DFT results

single Ta adatom at an A step (with a square microfacet) of Pd(111); transition-state theory on r²SCAN+rVV10 with PBEsol's prefactor (remark: this method missed its lab check on barriers; the adatom is metastable, as it's lower once it enters or rearranges the surface; the program warned about an electronic state; the slab's magnetism may be an artefact; the prefactor is assumed, and may be tenfold off); rate per path of hopping on the terrace (25 °C): 1e+10 s⁻¹; rate per path of hopping on the terrace (100 °C): 3.3e+10 s⁻¹; rate per path of hopping on the terrace (250 °C): 1.2e+11 s⁻¹